[RPBE + dilute-defect thermodynamics with r²SCAN vibrations] Ti5Si3 [P63/mcm], Si on Ti's site, site of multiplicity 4 and symmetry 3.2 (remark: not checked against measurements): log10 ceq (per lattice site) at 400 °C, stoichiometric composition = -22.7, log10 of the equilibrium defect site fraction (per lattice site) at 400 °C, 0.2 at.% Si excess = -9.7, log10 of the equilibrium defect site fraction (per lattice site) at 400 °C, 0.2 at.% Ti excess = -30.9
[r²SCAN + dilute-defect thermodynamics with r²SCAN vibrations] Al₃V (vanadium trialuminide) [No. 139], point defect Alᵢ, aluminum split-interstitial pair centered on an aluminum lattice site, approx. ⟨001⟩-oriented, Strukturbericht D0_22 (remark: not checked against measurements; uses lower magnetic states in which it wasn't relaxed): log10 ceq (per lattice site) at 400 °C, stoichiometric composition = -35.4, log10 of the equilibrium defect site fraction (per lattice site) at 400 °C, 0.2 at.% Al excess = -33.1, log10 of the equilibrium defect site fraction (per lattice site) at 400 °C, 0.2 at.% V excess = -37.2
[PBEsol + dilute-defect thermodynamics with r²SCAN vibrations] Al2Ca [Fd-3m], Ca on Al's site paired with interstitial Al, lowest such form found (remark: not checked against measurements): log10 ceq (per lattice site) at 400 °C, stoichiometric composition = -24.1, log10 of the equilibrium defect site fraction (per lattice site) at 400 °C, 0.2 at.% Al excess = -28.4, log10 of the equilibrium defect site fraction (per lattice site) at 400 °C, 0.2 at.% Ca excess = -19.4
[PBEsol + dilute-defect thermodynamics with r²SCAN vibrations] ZrSi [Cmcm], interstitial Zr, in an open site, not as a dumbbell, lowest such form found (remark: not checked against measurements): log10 ceq (per lattice site) at 400 °C, stoichiometric composition = -62.2, log10 of the equilibrium defect site fraction (per lattice site) at 400 °C, 0.2 at.% Si excess = -71.0, log10 of the equilibrium defect site fraction (per lattice site) at 400 °C, 0.2 at.% Zr excess = -46.9
[r²SCAN + dilute-defect thermodynamics with r²SCAN vibrations] Ru₂Al₃ [No. 139], point defect Al_Ru (remark: not checked against measurements; uses lower magnetic states in which it wasn't relaxed): log10 ceq (per lattice site) at 400 °C, stoichiometric composition = -14.3, log10 of the equilibrium defect site fraction (per lattice site) at 400 °C, 0.2 at.% Al excess = -2.7, log10 of the equilibrium defect site fraction (per lattice site) at 400 °C, 0.2 at.% Ru excess = -25.9
[PBEsol + dilute-defect thermodynamics with r²SCAN vibrations] LaSi₂ (lanthanum disilicide) [No. 141], point defect Laᵢ, interstitial void site, not a split interstitial, lowest-energy configuration found (remark: not checked against measurements): log10 ceq (per lattice site) at 400 °C, stoichiometric composition = -50.9, log10 of the equilibrium defect site fraction (per lattice site) at 400 °C, 0.2 at.% La excess = -40.5, log10 of the equilibrium defect site fraction (per lattice site) at 400 °C, 0.2 at.% Si excess = -54.5
[PBEsol + dilute-defect thermodynamics with r²SCAN vibrations] ScSi (scandium monosilicide) [No. 63], point defect v_Sc (remark: the same calculation in r2SCAN missed its lab check on diffusion in compounds): log10 ceq (per lattice site) at 400 °C, stoichiometric composition = -16.3, log10 of the equilibrium defect site fraction (per lattice site) at 400 °C, 0.2 at.% Sc excess = -29.7, log10 of the equilibrium defect site fraction (per lattice site) at 400 °C, 0.2 at.% Si excess = -8.8
[RPBE + dilute-defect thermodynamics with r²SCAN vibrations] Al₅W [No. 182], point defect W_Al, multiplicity-2 site with local symmetry 3.2, lowest of such forms found (remark: not checked against measurements): log10 ceq (per lattice site) at 400 °C, stoichiometric composition = -11.2, log10 of the equilibrium defect site fraction (per lattice site) at 400 °C, 0.2 at.% Al excess = -18.0, log10 of the equilibrium defect site fraction (per lattice site) at 400 °C, 0.2 at.% W excess = -2.8
[PBEsol + dilute-defect thermodynamics with r²SCAN vibrations] Al₃Ni [No. 62], point defect Ni_Al, Wyckoff multiplicity 8, site symmetry 1 (remark: not checked against measurements): log10 ceq (per lattice site) at 400 °C, stoichiometric composition = -7.4, log10 of the equilibrium defect site fraction (per lattice site) at 400 °C, 0.2 at.% Al excess = -13.5, log10 of the equilibrium defect site fraction (per lattice site) at 400 °C, 0.2 at.% Ni excess = -2.7
[RPBE + dilute-defect thermodynamics with r²SCAN vibrations] Al3Sc [Pm-3m], Sc on Al's site paired with interstitial Al, lowest such form found (remark: not checked against measurements): log10 ceq (per lattice site) at 400 °C, stoichiometric composition = -24.5, log10 of the equilibrium defect site fraction (per lattice site) at 400 °C, 0.2 at.% Al excess = -30.2, log10 of the equilibrium defect site fraction (per lattice site) at 400 °C, 0.2 at.% Sc excess = -19.0
[RPBE + dilute-defect thermodynamics with r²SCAN vibrations] Al3Lu [Pm-3m], Lu on Al's site paired with interstitial Al, lowest such form found (remark: not checked against measurements): log10 ceq (per lattice site) at 400 °C, stoichiometric composition = -18.5, log10 of the equilibrium defect site fraction (per lattice site) at 400 °C, 0.2 at.% Al excess = -23.7, log10 of the equilibrium defect site fraction (per lattice site) at 400 °C, 0.2 at.% Lu excess = -11.4
[PBEsol + dilute-defect thermodynamics with r²SCAN vibrations] Zr₄Al₃ [No. 191], point defect Al_Zr, mult. 2, site sym. 6mm (remark: not checked against measurements): log10 ceq (per lattice site) at 400 °C, stoichiometric composition = -10.6, log10 of the equilibrium defect site fraction (per lattice site) at 400 °C, 0.2 at.% Al excess = -3.6, log10 of the equilibrium defect site fraction (per lattice site) at 400 °C, 0.2 at.% Zr excess = -17.5
[RPBE + dilute-defect thermodynamics with r²SCAN vibrations] Ni₃Si (trinickel silicide) [No. 221], point defect Niᵢ, near-⟨100⟩ Ni-Ni split interstitial on the Ni site (remark: not checked against measurements; uses lower magnetic states in which it wasn't relaxed): log10 ceq (per lattice site) at 400 °C, stoichiometric composition = -19.5, log10 of the equilibrium defect site fraction (per lattice site) at 400 °C, 0.2 at.% Ni excess = -18.4, log10 of the equilibrium defect site fraction (per lattice site) at 400 °C, 0.2 at.% Si excess = -20.7
[r²SCAN + dilute-defect thermodynamics with r²SCAN vibrations] LuSi (lutetium monosilicide) [No. 63], point defect Luᵢ, interstitial void site, not a split interstitial, lowest-energy configuration found (remark: not checked against measurements): log10 ceq (per lattice site) at 400 °C, stoichiometric composition = -48.8, log10 of the equilibrium defect site fraction (per lattice site) at 400 °C, 0.2 at.% Lu excess = -36.1, log10 of the equilibrium defect site fraction (per lattice site) at 400 °C, 0.2 at.% Si excess = -57.3
[r²SCAN + dilute-defect thermodynamics with r²SCAN vibrations] HfSi2 [Cmcm], interstitial Hf, in an open site, not as a dumbbell, lowest such form found (remark: not checked against measurements): log10 ceq (per lattice site) at 400 °C, stoichiometric composition = -43.5, log10 of the equilibrium defect site fraction (per lattice site) at 400 °C, 0.2 at.% Hf excess = -37.6, log10 of the equilibrium defect site fraction (per lattice site) at 400 °C, 0.2 at.% Si excess = -46.5
[PBEsol + dilute-defect thermodynamics with r²SCAN vibrations] Al₆Re [No. 63], point defect Reᵢ, Re–Al split dumbbell centred on an Al lattice site, aligned close to ⟨-112⟩ (remark: not checked against measurements): log10 ceq (per lattice site) at 400 °C, stoichiometric composition = -17.8, log10 of the equilibrium defect site fraction (per lattice site) at 400 °C, 0.2 at.% Al excess = -24.6, log10 of the equilibrium defect site fraction (per lattice site) at 400 °C, 0.2 at.% Re excess = -10.1
[PBEsol + dilute-defect thermodynamics with r²SCAN vibrations] PtAl₂ (platinum dialuminide) [No. 225], point defect v_Al (remark: the same calculation in r2SCAN missed its lab check on diffusion in compounds): log10 ceq (per lattice site) at 400 °C, stoichiometric composition = -16.0, log10 of the equilibrium defect site fraction (per lattice site) at 400 °C, 0.2 at.% Al excess = -17.1, log10 of the equilibrium defect site fraction (per lattice site) at 400 °C, 0.2 at.% Pt excess = -15.4
[RPBE + dilute-defect thermodynamics with r²SCAN vibrations] Al₂Y [No. 227], point defect v_Y (remark: the same calculation in r2SCAN missed its lab check on diffusion in compounds): log10 ceq (per lattice site) at 400 °C, stoichiometric composition = -12.2, log10 of the equilibrium defect site fraction (per lattice site) at 400 °C, 0.2 at.% Al excess = -6.8, log10 of the equilibrium defect site fraction (per lattice site) at 400 °C, 0.2 at.% Y excess = -17.7
[r²SCAN + dilute-defect thermodynamics with r²SCAN vibrations] TiSi [Pnma], Ti on Si's site (remark: not checked against measurements; uses lower magnetic states in which it wasn't relaxed): log10 ceq (per lattice site) at 400 °C, stoichiometric composition = -23.6, log10 of the equilibrium defect site fraction (per lattice site) at 400 °C, 0.2 at.% Si excess = -46.1, log10 of the equilibrium defect site fraction (per lattice site) at 400 °C, 0.2 at.% Ti excess = -2.7
[PBEsol + dilute-defect thermodynamics with r²SCAN vibrations] NiSi [Pnma], Si on Ni's site (remark: not checked against measurements): log10 ceq (per lattice site) at 400 °C, stoichiometric composition = -15.1, log10 of the equilibrium defect site fraction (per lattice site) at 400 °C, 0.2 at.% Ni excess = -25.6, log10 of the equilibrium defect site fraction (per lattice site) at 400 °C, 0.2 at.% Si excess = -2.9
[r²SCAN + dilute-defect thermodynamics with r²SCAN vibrations] Pd₂Si (dipalladium silicide) [No. 189], point defect Siᵢ, near-⟨001⟩ Si-Si split interstitial on the Si site (remark: not checked against measurements; the vibrations may not be converged with the k-points; the crystal distorts easily, so it may depend on the cell; may be far off, as the crystal is nearly unstable; may depend on the cell's size): log10 ceq (per lattice site) at 400 °C, stoichiometric composition = -9.2, log10 of the equilibrium defect site fraction (per lattice site) at 400 °C, 0.2 at.% Pd excess = -15.0, log10 of the equilibrium defect site fraction (per lattice site) at 400 °C, 0.2 at.% Si excess = -2.5
[RPBE + dilute-defect thermodynamics with r²SCAN vibrations] Re₂Al [No. 139], point defect Alᵢ, interstitial void site, not a split interstitial, lowest-energy configuration found (remark: not checked against measurements): log10 ceq (per lattice site) at 400 °C, stoichiometric composition = -49.8, log10 of the equilibrium defect site fraction (per lattice site) at 400 °C, 0.2 at.% Al excess = -45.2, log10 of the equilibrium defect site fraction (per lattice site) at 400 °C, 0.2 at.% Re excess = -54.3
[r²SCAN + dilute-defect thermodynamics with r²SCAN vibrations] Cu₃Al [No. 59], point defect v_Al, with b the longer of the a and b axes (remark: this method missed its lab check on diffusion in compounds): log10 ceq (per lattice site) at 400 °C, stoichiometric composition = -11.2, log10 of the equilibrium defect site fraction (per lattice site) at 400 °C, 0.2 at.% Al excess = -11.5, log10 of the equilibrium defect site fraction (per lattice site) at 400 °C, 0.2 at.% Cu excess = -10.9
[RPBE + dilute-defect thermodynamics with r²SCAN vibrations] Al₈Mo₃ [No. 12], point defect v_Al, monoclinic cell with β = 101°, site of point symmetry m and multiplicity 4, lowest such form identified (remark: the same calculation in r2SCAN missed its lab check on diffusion in compounds): log10 ceq (per lattice site) at 400 °C, stoichiometric composition = -14.0, log10 of the equilibrium defect site fraction (per lattice site) at 400 °C, 0.2 at.% Al excess = -16.6, log10 of the equilibrium defect site fraction (per lattice site) at 400 °C, 0.2 at.% Mo excess = -11.6
[r²SCAN + dilute-defect thermodynamics with r²SCAN vibrations] Al₃Ta (tantalum trialuminide) [No. 139], point defect Alᵢ, aluminum split-interstitial pair centered on an aluminum lattice site, approx. ⟨001⟩-oriented, Strukturbericht D0_22 (remark: not checked against measurements): log10 ceq (per lattice site) at 400 °C, stoichiometric composition = -29.0, log10 of the equilibrium defect site fraction (per lattice site) at 400 °C, 0.2 at.% Al excess = -26.5, log10 of the equilibrium defect site fraction (per lattice site) at 400 °C, 0.2 at.% Ta excess = -30.9
[r²SCAN + dilute-defect thermodynamics with r²SCAN vibrations] TaSi₂ (tantalum disilicide) [No. 180], point defect v_Ta (remark: this method missed its lab check on diffusion in compounds): log10 ceq (per lattice site) at 400 °C, stoichiometric composition = -14.8, log10 of the equilibrium defect site fraction (per lattice site) at 400 °C, 0.2 at.% Si excess = -2.5, log10 of the equilibrium defect site fraction (per lattice site) at 400 °C, 0.2 at.% Ta excess = -28.9
[RPBE + dilute-defect thermodynamics with r²SCAN vibrations] HfAl [No. 63], point defect Alᵢ, interstitial void site, not a split interstitial, lowest-energy configuration found (remark: not checked against measurements): log10 ceq (per lattice site) at 400 °C, stoichiometric composition = -21.6, log10 of the equilibrium defect site fraction (per lattice site) at 400 °C, 0.2 at.% Al excess = -18.8, log10 of the equilibrium defect site fraction (per lattice site) at 400 °C, 0.2 at.% Hf excess = -24.5
[RPBE + dilute-defect thermodynamics with r²SCAN vibrations] Mo5Si3 [I4/mcm], Si vacancy, site of multiplicity 8 and symmetry m.2m (remark: the same calculation in r2SCAN missed its lab check on diffusion in compounds): log10 ceq (per lattice site) at 400 °C, stoichiometric composition = -14.8, log10 of the equilibrium defect site fraction (per lattice site) at 400 °C, 0.2 at.% Mo excess = -11.5, log10 of the equilibrium defect site fraction (per lattice site) at 400 °C, 0.2 at.% Si excess = -18.8
[r²SCAN + dilute-defect thermodynamics with r²SCAN vibrations] Al₂Lu [No. 227], point defect Al_Lu (remark: not checked against measurements): log10 ceq (per lattice site) at 400 °C, stoichiometric composition = -11.6, log10 of the equilibrium defect site fraction (per lattice site) at 400 °C, 0.2 at.% Al excess = -2.7, log10 of the equilibrium defect site fraction (per lattice site) at 400 °C, 0.2 at.% Lu excess = -20.7
[RPBE + dilute-defect thermodynamics with r²SCAN vibrations] Pd2Al3 [P-3m1], Pd on Al's site, site of multiplicity 2 and symmetry 3m. (remark: not checked against measurements): log10 ceq (per lattice site) at 400 °C, stoichiometric composition = -14.5, log10 of the equilibrium defect site fraction (per lattice site) at 400 °C, 0.2 at.% Al excess = -15.4, log10 of the equilibrium defect site fraction (per lattice site) at 400 °C, 0.2 at.% Pd excess = -13.3
[PBEsol + dilute-defect thermodynamics with r²SCAN vibrations] CoSi (cobalt monosilicide) [No. 198], point defect Co_Si (remark: not checked against measurements; the vibrations' electronic state is unsure): log10 ceq (per lattice site) at 400 °C, stoichiometric composition = -9.8, log10 of the equilibrium defect site fraction (per lattice site) at 400 °C, 0.2 at.% Co excess = -2.7, log10 of the equilibrium defect site fraction (per lattice site) at 400 °C, 0.2 at.% Si excess = -24.1
[PBEsol + dilute-defect thermodynamics with r²SCAN vibrations] Al₃Hf [No. 139], point defect Hfᵢ, D0_22 phase, most stable open-site configuration found, dumbbells excluded (remark: not checked against measurements): log10 ceq (per lattice site) at 400 °C, stoichiometric composition = -28.5, log10 of the equilibrium defect site fraction (per lattice site) at 400 °C, 0.2 at.% Al excess = -36.1, log10 of the equilibrium defect site fraction (per lattice site) at 400 °C, 0.2 at.% Hf excess = -23.9